Simulation summary

Formula	Space group	Case	Method	Remark	Result
Ni2Si	Pnma	interstitial Ni	PBEsol + transition-state theory with r²SCAN vibrations	the same calculation in r2SCAN missed its lab check on diffusion in compounds; the path runs obliquely to this direction	log10 of the defect's own diffusion coefficient in cm²/s at 300 °C (along a) -4.9
orthorhombic LuSi	Cmcm, No. 63	native lutetium interstitial (Lu_i)	PBEsol + transition-state theory with r²SCAN vibrations	the same calculation in r2SCAN missed its lab check on diffusion in compounds; its lowest form is Lu on Si's site plus Si interstitial	log10 of the defect's own diffusion coefficient in cm²/s at 300 °C (along c) -14.0
Pd vacancy on the Si-terminated (011) surface of MnP-type PdSi	-	ideal cut, lowest-energy termination	r²SCAN + transition-state theory with r²SCAN vibrations	this method missed its lab check on pure metals' adatoms; its lowest form is Si vacancy plus Si on Pd's site; a lower path may exist; this ideal face wouldn't be stable in equilibrium	log10 of the defect's own diffusion coefficient in cm²/s at 300 °C (along [100]) -11.1; log10 of the surface mass-transport diffusivity δD in cm³/s at 100 °C (along [100], stoichiometric crystal) -27.4; log10 of the surface mass-transport diffusivity δD in cm³/s at 300 °C (along [100], stoichiometric crystal) -20.8; log10 of the surface mass-transport diffusivity δD in cm³/s at 400 °C (along [100], stoichiometric crystal) -19.0
empty Mo site on the Si-terminated C11b MoSi2(101) surface	-	ideal cut, lowest-energy termination	RPBE + transition-state theory with r²SCAN vibrations	the same calculation in r2SCAN missed its lab check on pure metals' adatoms; its lowest form is Si vacancy plus Si on Mo's site; a lower path may exist; may depend on the cell's size; may not be converged with the cell's size; uses lower magnetic states in which it wasn't relaxed; this ideal face wouldn't be stable in equilibrium	log10 of the defect's own diffusion coefficient in cm²/s at 300 °C (along [010]) -22.4; log10 of the surface mass-transport diffusivity δD in cm³/s at 100 °C (along [010], stoichiometric crystal) -48.9; log10 of the surface mass-transport diffusivity δD in cm³/s at 300 °C (along [010], stoichiometric crystal) -34.8; log10 of the surface mass-transport diffusivity δD in cm³/s at 400 °C (along [010], stoichiometric crystal) -30.8
the W vacancy on Si-terminated C11b WSi2(112)	-	top atoms shifted to the lowest form found in the cut's own cell	RPBE + transition-state theory with r²SCAN vibrations	the same calculation in r2SCAN missed its lab check on pure metals' adatoms; its lowest form is Si vacancy plus W vacancy plus Si adatom; a lower path may exist; may depend on the cell's size; this form of the face wouldn't be stable in equilibrium; an unusually large prefactor, for which the harmonic approximation is untested	log10 of the defect's own diffusion coefficient in cm²/s at 300 °C (across [11-1]) -34.8